| formula | symmetry | functional | reflectance at 450 nm [%] | reflectance at 550 nm [%] | reflectance at 633 nm [%] | reflectance at 650 nm [%] |
|---|---|---|---|---|---|---|
| La5Pd5Cu2 | C2/m | r2SCAN | 42 | 46 | 52 | 53 |
| La2Te5 | Cmcm | r2SCAN+rVV10 | 31 | 24 | 48 | 52 |
| Ba2Ir3Al9 | Cmcm | r2SCAN | 48 | 46 | 47 | 46 |
| Mg₂Ag₆Ga intermetallic | P4₂/mnm | r2SCAN | 68 | 70 | 75 | 76 |
| scandium copper selenide (Sc₆CuSe₂) | P6̄2m | r2SCAN | 39 | 50 | 53 | 53 |
| barium gold aluminum silicide (Ba₂Au₄AlSi₃) | P4̄m2 | r2SCAN | 48 | 48 | 54 | 54 |
| BaRh₂Sn₂ intermetallic | I4/mmm | r2SCAN | 49 | 50 | 48 | 46 |
| HfFeRh₄Zn₂ intermetallic | P4/mmm | r2SCAN | 55 | 52 | 54 | 54 |
| ordered CuIn₀.₅Ga₁.₅ | P4̄m2 | r2SCAN | 81 | 74 | 64 | 62 |
| Mg₃Ag₁₂Al intermetallic | P4/mmm | r2SCAN | 55 | 79 | 94 | 95 |
| Sc₂Mg₂IrIn₆ intermetallic | P4/mmm | r2SCAN | 51 | 58 | 60 | 60 |
| Ba4Pd3Zn | Pmm2 | r2SCAN | 42 | 42 | 45 | 46 |
| CrRh4Pt4 | I4/mmm | r2SCAN | 70 | 72 | 74 | 74 |
| RuCuGa2 | Cmme | r2SCAN | 47 | 45 | 44 | 44 |
| NiRhSn2 | P-3m1 | r2SCAN | 50 | 53 | 59 | 60 |
| beta-DyAl₃ | R3̄m | r2SCAN | 60 | 60 | 61 | 61 |
| TiAu4Zn5 | P4/mmm | r2SCAN | 64 | 63 | 64 | 65 |
| Sc3RhC4 | Immm | r2SCAN | 41 | 44 | 42 | 42 |
| ScMg3Ir8 | P3m1 | r2SCAN | 59 | 65 | 62 | 62 |
| palladium telluride (Pd₃Te) | Fm3̄m | r2SCAN | 44 | 58 | 53 | 53 |
| Mn₂TiSn intermetallic | Fm3̄m | r2SCAN | 47 | 51 | 58 | 58 |
| Y₆GeTe₃S₂ | C2/m | r2SCAN+rVV10 | 28 | 30 | 32 | 32 |
| Hf₃AuIn₂ intermetallic | P4/mmm | r2SCAN | 45 | 44 | 48 | 50 |
| CaLa3Zn3 | Cmmm | r2SCAN | 61 | 65 | 65 | 65 |